crystal  space group  case  method  remark  WF [eV]
WReS₄  No. 59  ultrathin sheet, layer count 2  HSE06  doubtful  4.35
Zr₅NiZn₄(110) slab  No. 123  9.2 Å thick  BEEF-vdW  -  4.10
Ru₂Co₃  -  (100)-cut slab, ~11 Å slab cut parallel to {211} of the cubic parent structure, with Cu occupying the outermost Ru sites  HISS  doubtful  4.37
Mn₅ZnGa₄(101) slab  No. 123  7.9 Å thick  HSE06  -  4.05